Computed values

pair of neutral Ti and Rb atoms in vacuum, lowest state found, head-on (180° c.m. scattering), c.m. energies
functional: scalar-relativistic PBE0
remark: not checked against measurements
minimum approach distance at an energy of 1000 eV: 0.560 angstrom
minimum approach distance at an energy of 3000 eV: 0.3866 angstrom

amorphous Al2SiO5 network, reaction Si-O + NH3 → Si-NH2 + H-O of one molecule with one Si-O bond, single representative site, bond length 1.61 Å, bond angle 150° at the leaving O, nearest neighbors 4 O for the attacked Si and 1 Si and 1 Al for the leaving O
functional: rev-vdW-DF2 on r²SCAN+rVV10 geometries
remark: barely checked against measurements; a learned potential made the glass; other bonds change too; probably about 0.2 eV too low, to judge by coupled cluster on molecules; the search is unsure in glasses with a metal; the highest of 2 saddles; the attacked bond doesn't fully break; a higher saddle may lie on the way
ΔE‡ (relative to the separated gas molecule and glass): 2.53 eV

Si [Fd-3m], tensile loading in the [110] direction, uniaxial stress state
functional: DFT (r2SCAN)
volume change at 1% tensile strain: 0.6 %
volume change at 2.5% tensile strain: 1.5 %
volume change at 5% tensile strain: 2.9 %
volume change at 7.5% tensile strain: 4.2 %
volume change at 10% tensile strain: 5.5 %
volume change at 12.5% tensile strain: 6.5 %

a-SiO2 slab with 4.1 surface OH per nm², reaction Mo(CO)6 → Mo(CO)5* + CO, 1.45 nm² periodic slab model
functional: r²SCAN+rVV10
remark: not checked against measurements; one patch of a glass that a learned potential made; the slab has a lower form
E(adsorbed products) − E(separated reactants): 0.15 eV
overall reaction energy, separated reactants to separated products: 0.25 eV
E_des of the gaseous product: 0.11 eV

O diffusion from a deeper to a shallower site at Ni/Si-terminated NiSi(111), axes b < a < c, 1.3 O atoms/nm², from its most stable site up to 2.15 Å deep to that on the surface
functional: r²SCAN+rVV10 on rescaled rev-vdW-DF2 geometries
remark: not checked against measurements; a host atom moved far off its site; metastable, as a structure with a displaced host atom lies over 1 eV lower; the saddle leads to a state with a displaced host atom
ZPE-uncorrected overall barrier: 0.20 eV

splitting of CH3NCH* into CH3N* and CH* on the NbSi2(10-12) surface with silicon as the outermost layer
functional: RPBE//rev-vdW-DF2
remark: not checked against measurements
reaction energy for separately adsorbed reactants and products: -0.94 eV

Ge_i in amorphous TaN, atom relaxed after insertion at the largest voids, unweighted mean over sites
functional: PBEsol on r²SCAN geometries
remark: not checked against measurements; a learned potential made the glass; the glass settled further at some sites
solution energy relative to bulk Ge: 0.91 eV

GaP [F-43m], Mg substituting for Ga at an intrinsic stacking fault (ISF) on (111), charge state -1
functional: r²SCAN (VASP)
remark: not checked against measurements; uncertain by about 0.005 eV from the potential step across the fault
dopant segregation energy at the site closest to the fault plane, taken from the side of the polar fault with the lower dopant energy, negative values meaning segregation is favored: -0.051 eV

fcc Pb
functional: DFT (r2SCAN)
remark: not checked against measurements; the lattice has imaginary phonons at 295 K in one or more functionals
contribution of open sheets to the total Fermi surface area: 62 %
fraction of the total Fermi surface area in closed hole pockets: 38 %

Ge(100)-2×1 saturated with one OH and one H per dimer (OH groups aligned on one side of the row), band of the O-H stretch of OH bonded to Ge (2 modes per cell) at the reacting site after the step O-H* + MoO2Cl2 → O-MoO2Cl* + HCl, slab model with a cell area of 1.3 nm²
functional: r²SCAN+rVV10
remark: the product may have lower forms
average interatomic distance in the bonds that stretch: 0.964 angstrom
interatomic force constant along the bond axis, from the Cartesian Hessian: 49.0 eV/Å²

the transition state of the gas-phase reaction Si(CH3)2(N(CH3)2)2 + SiH3OH → Si(CH3)2(OSiH3)(N(CH3)2) + HN(CH3)2, singlet path; second reactant: a molecular model of a lone silanol, in its smallest model; surface modeled: silica
functional: ωB97X-D3(BJ)
imaginary frequency magnitude: 132 cm^-1
Hirshfeld partial charge summed over the first reactant's atoms: 0.37 e

W (110), bare, reaction [C4H7O]* + HfCl4 → Cl* + [C4H7O]HfCl3* at a full inhibitor layer of butanoic acid (bound by nPrCOOH → C4H7O* + O* + ½ H2; 4.0 per nm²), 1.48 nm² supercell, gas pressure 10 Pa
functional: transition-state theory on optB88-vdW//r²SCAN+rVV10
remark: not checked against measurements; with estimated vibrations
log10 of the rate constant from the adsorbed state in s⁻¹ at 250 °C: 7.0

bare bixbyite In2O3(111), Cl atom (in ClMoO2; bonded to Mo) of reacted MoO2Cl2 (split into ClMoO2 (on In and O) and Cl (on In)), coverage 0.56 per nm²
functional: r²SCAN on r²SCAN+rVV10 geometries
remark: other products may be lower
ground-state Bader charge of Cl: -0.48 e
Bader charge on Cl in the core-hole state, including the charge of the hole: 0.14 e
Bader electrons gained by the adsorbate upon core-hole creation (overestimates the charge transfer): 0.29

a-InGaZnO4 slab with 6.9 surface OH per nm², reaction Ru(tmm)(CO)3 → Ru(tmm)(CO)2* + CO (Ru(tmm)(CO)3 = tricarbonyl(trimethylenemethane)ruthenium) at a full inhibitor layer of butanethiol (bound by BuSH + OH* → C4H9S* + H2O; 5.2 per nm²), 1.16 nm² supercell, gas pressure 10 Pa
functional: transition-state theory on optB88-vdW//r²SCAN+rVV10
remark: not checked against measurements; from a constrained structure, not a true saddle; one patch of a glass that a learned potential made; the slab has a lower form; with estimated vibrations
log10 of the rate constant from the adsorbed state in s⁻¹ at 250 °C: -44.8

Ag6/Ir(111), best structure from the search, no reaction with the substrate
functional: RPBE
remark: the same calculation in r2SCAN+rVV10 missed its lab check
per-atom dissociation energy of the supported cluster into isolated adatoms: 0.04 eV
binding energy of one atom to the rest of the adsorbed cluster, relative to an isolated adatom (positive if bound): 0.07 eV
energy per metal atom referenced to the bulk phase of the metal: -0.07 eV
per-atom atomization energy of the supported cluster, to free atoms and the bare surface: 2.09 eV
energy to split into supported clusters of 4 and 2 atoms: 0.14 eV
energy to split into supported clusters of 3 and 3 atoms: 0.09 eV

Gd-substituted Al0.83Sc0.17N in the layered hexagonal phase, kept flat, with Gd at 12.5% cation-site occupancy, cell and ions relaxed to zero stress, single Al34Sc8Gd6N48 SQS cell
functional: r²SCAN+rVV10
remark: not checked against measurements
unit-cell parameter a: 3.453 angstrom
c-axis lattice constant: 4.383 angstrom

one Pt atom adsorbed on 6% biaxially tensile-strained free-standing pristine graphene, relaxed adsorption geometry
functional: r²SCAN+rVV10
remark: this method missed its lab check
absolute out-of-plane displacement from the sheet mid-plane: 1.97 angstrom

bare RuAl(110), F atom (bonded to Al of the surface) of reacted CF2 (split into CF (on Ru) and F (on Al)), coverage 1.00 per nm²
functional: PBEsol ΔSCF on r²SCAN+rVV10 geometries
remark: not checked against measurements; other products may be lower
chemical shift of the fluorine 1s binding energy relative to fluorine bonded to carbon in CF2 vapour, corrected by adding the work function of the adsorbate-free surface: -6.49 eV

lone Al atom on free-standing graphene with a V3 trivacancy
functional: r²SCAN+rVV10
remark: not checked against measurements; leaving the opening costs more
activation energy for penetration of the sheet from the site where it lands: 0.10 eV

pair of neutral Li and Zr atoms in vacuum, lowest-energy state found, separate α and β spatial orbitals
functional: scalar-relativistic r²SCAN
N↑ − N↓ at 0.8 Å separation: 1
N↑ − N↓ at 0.9 Å separation: 1
N↑ − N↓ at 1 Å separation: 1
N↑ − N↓ at 1.1 Å separation: 1
N↑ − N↓ at 1.6 Å separation: 3
N↑ − N↓ at 1.8 Å separation: 5

an intermediate of the gas-phase ligand exchange Ru(EtCp)(dmpd) + AlH3 → RuH(EtCp) + AlH2(dmpd), singlet, with both the old and the new bonds; dmpd: 2,4-dimethylpentadienyl
functional: ωB97X-D3(BJ)
r(Ru–C) of the scissile bond: 2.17 angstrom
bond order (Mayer) of the Ru–C bond broken on going from reactants to products: 1.32
r(Al–H) of the scissile bond: 1.81 angstrom
bond order (Mayer) of the Al–H bond broken on going from reactants to products: 0.43
Ru–H distance (bond formed in the reaction): 1.65 angstrom
Mayer bond order of the new Ru–H bond made by the reaction: 0.50

an extra K atom in amorphous TiO2, charge +1, Fermi level at mid-gap, mean over cells' lowest sites
functional: HSE06 on r²SCAN geometries
remark: not checked against measurements; a learned potential made the glass
dissolution energy with respect to a free K atom: -4.01 eV

isolated slab of 6 cation layers cleaved from bulk rutile TiO2 (P42/mnm) along the (100) plane, 2×2 slab, coverage of 8 H2O per 54 Å² on each face
functional: one-shot HSE06 on r²SCAN+rVV10 orbitals and geometries
remark: not checked against measurements; some molecules are loosely bound and turn easily; sensitive to the arrangement of H; one-shot gaps come out too wide in this compound; the k-mesh can miss a band edge
electron affinity (EA) based on the bulk conduction band edge, averaged over the top and bottom surfaces: 3.08 eV

a-Al2O3 slab with 7.2 surface OH per nm², reaction SiMe(NMe2)3 → SiMe(NMe2)2* + NMe2* (SiMe(NMe2)3 = tris(dimethylamino)(methyl)silane), 1.11 nm² supercell, gas pressure 10 Pa
functional: transition-state theory on r²SCAN+rVV10
remark: this method missed its lab check on sticking probabilities; a lower path may exist; one patch of a glass that a learned potential made; the slab has a lower form; with estimated vibrations
log10 of the attempt frequency for reaction from the adsorbed state in s⁻¹ at 250 °C: 11.7
log10 of the rate constant from the adsorbed state in s⁻¹ at 250 °C: -4.4

breaking of the Ge-Si bond in a cluster model of SiGe, GeHF2-SiH3, on reaction with HF in the aqueous phase, microsolvated by 3 additional H2O, c(etchant) = 1 mol/L, direct path without an adduct
functional: ωB97M-V/SMD//B3LYP-D4
remark: this method missed its lab check
ΔE_elec of the reactant complex vs. separated reactants: -28.0 kJ/mol
electronic energy of the transition state relative to the separated reactants (Ge-F forms, Ge-Si breaks and 3 H transfers): 142.3 kJ/mol
product complex (PC) electronic energy relative to infinitely separated reactants: -51.3 kJ/mol

gas-phase reaction ZrCl3(Me-amd) → ZrCl3 + Me-amd, Me-amd: N,N'-dimethylacetamidinato
functional: a collision-limit estimate on ωB97M-V//PBE0-D3(BJ)
remark: not checked against measurements; unsure, as CCSD(T) disagrees
maximum possible log10 k∞ at 200 °C, k∞ in s⁻¹: -31.6
maximum possible log10 k∞ at 300 °C, k∞ in s⁻¹: -22.8
maximum possible log10 k∞ at 400 °C, k∞ in s⁻¹: -16.7

non-crystalline In–Ga–Zn oxide with [In]:[Ga]:[Zn] = 4:2:3, O atom (bonded to 4 In; 3.19 Å from the defect) at interstitial H (charge +1; as a hydroxyl; nearest metals In at 2.6 Å, In at 2.6 Å, In at 2.7 Å, Ga at 2.8 Å and In at 3.0 Å)
functional: DFT (r2SCAN)
remark: such values missed their lab check; a learned potential made the glass
¹⁷O C_Q: 2.86 MHz
EFG tensor asymmetry: 0.49

non-crystalline In–Ga–Zn oxide with [In]:[Ga]:[Zn] = 3:2:1, Ga atom (bonded to 4 O at 1.80 to 1.91 Å), undefected host, quenched structure no. 2
functional: LAK on r²SCAN geometries
remark: such values missed their lab check; a learned potential made the glass
quadrupole interaction constant C_Q of the ⁷¹Ga nucleus: -20.8 MHz

non-crystalline In–Ga–Zn oxide with [In]:[Ga]:[Zn] = 2:1:1, O atom (bonded to 1 In, 1 Ga and 1 Zn; 3.67 Å from the defect) at an O vacancy holding one H (charge +1; as H on metal; the missing O was bonded to 1 In, 1 Ga and 1 Zn; nearest metals Ga at 1.7 Å, Zn at 2.1 Å, In at 2.1 Å, In at 3.6 Å and In at 3.8 Å)
functional: DFT (r2SCAN)
remark: such values missed their lab check; a learned potential made the glass
¹⁷O C_Q: 4.07 MHz
EFG tensor asymmetry: 0.48

dissociation of SiH3N(CH3)2* into SiH2N(CH3)2* and H* on Si-terminated hexagonal MoSi2(10-11)
functional: harmonic transition-state theory on RPBE//rev-vdW-DF2
remark: the reactant is unbound in this method, so this means little
log10 of the forward rate constant in s⁻¹ at 200 °C: 4.2
log10 of the forward rate constant in s⁻¹ at 300 °C: 5.4
log10 of the forward rate constant in s⁻¹ at 400 °C: 6.2

amorphous ternary oxide containing indium and zinc in a mole ratio of 1 to 2, Zn atom (bonded to 4 O; 3.78 Å from the defect) at an O vacancy (charge 0; the missing O was bonded to 2 In and 2 Zn; nearest metals Zn at 1.7 Å, In at 1.8 Å, In at 2.1 Å, Zn at 2.9 Å and Zn at 3.5 Å)
functional: HSE06 on r²SCAN geometries
remark: such values missed their lab check; a learned potential made the glass; it may ionize in a larger cell
⁶⁷Zn C_Q: 19.2 MHz

wurtzite ZnO [P63mc], Si on Zn's site next to a vacancy of Zn, charge +2, spin 1, about Cs symmetry, nucleus: Zn with 4 O at 1.94 to 2.00 Å, 2.0 Å from the atom with the most spin, mean of 2 alike, the lower in isotropic coupling's size of 2 such
functional: PBEsol on HSE06 geometries
remark: the isotropic part lacks core polarization
isotropic hyperfine coupling constant of ⁶⁷Zn: -8.10 MHz
⁶⁷Zn anisotropic hyperfine constant b (A∥ = a + 2b): -1.12 MHz